DFT results

At the GGA-PBEsol level, Pd2Ba2Si3Ge3 (space group C2, monoclinic) shows a mean nearest-neighbour (NN) distance of silicon for a coordination number of 4 of 2.566 Å and a mean nearest-neighbour (NN) distance of germanium for a coordination number of 4 of 2.595 Å.
At the r²SCAN level, Sn7Ge6Pb2Si (space group Pm, monoclinic) shows a mean nearest-neighbour (NN) distance of silicon for a coordination number of 4 of 2.566 Å and a mean nearest-neighbour (NN) distance of lead for a coordination number of 4 of 2.766 Å.